First-principles data

- PdNi2Mg8 in C2/m, no. 12: r2SCAN colour CIELAB (L*) 85, colour CIELAB (a*) -3, colour CIELAB (b*) -2, colour CIELAB (C*) 4
- TaZrS4 in C2/m, no. 12: r2SCAN+rVV10 quadrupole coupling size (Ta) 981 MHz, highest NQR line (Ta) 204 MHz
- half-Heusler NiZrGe in F-43m, no. 216: r2SCAN nearest neighbours (Ni–Ge) 2.54 Å, nearest neighbours (Zr–Ni) 2.54 Å
- As2Se3 in P-1: r2SCAN+rVV10 shear modulus 6.4 GPa, Young's modulus 17.1 GPa, Poisson ratio 0.33, density 4.63 g/cm³, hydrostatic bulk modulus 15.6 GPa, universal anisotropy index 8.1; vs experimental value: As2Se3 (amorphous): shear modulus 7 GPa (solid-like (unrelaxed) modulus of the glass), Poisson's ratio 0.29, density 4.56 g/cm³, bulk modulus 14.37 GPa (298 K, adiabatic); As2Se3 (amorphous, glass): Young's modulus 18.3 GPa